Calculations on monoclinic ordered Y$_{2}$Se$_{1.5}$S$_{0.5}$Te in C2, no. 5 with r²SCAN yield a ΔE$_{f}$ of -2.08 eV per atom. Calculations on monoclinic rubidium thorium gold selenide Rb$_{2}$ThAu$_{2}$Se$_{4}$ in C2/m, no. 12 with HSEsol yield a calculated E$_{gap}$ of 1.58 eV. Calculations on α-silver gallate with r²SCAN yield a lowest optical phonon frequency at Γ (imaginary shown as negative) of 80.47 cm⁻¹. With HSE06, we obtain for MgRuAs in P4/nmm a calculated E$_{gap}$ of 0.00 eV. With SevenNet-l3i5 (machine-learned potential), we obtain for monoclinic potassium thallium indium iodide K$_{3}$Tl$_{2}$InI$_{6}$ in Cm, no. 8 a volume per atom of 45.7 Å³/atom. With r²SCAN, we obtain for trigonal magnesium cadmium phosphide Mg$_{2}$CdP$_{2}$ in P3m1, no. 156 a volume per atom of 19.9 Å³/atom. With r²SCAN, we obtain for rhombohedral ordered In$_{0.2}$Al$_{0.8}$P$_{0.8}$As$_{0.2}$ in R3m, no. 160 (-1% strain applied along the [1-100] axis) a volume per atom of 21.9 Å³/atom. Calculations on Ba2Mg4Se5S in C2 with GGA-PBEsol yield a ΔE$_{f}$ of -1.53 eV per atom.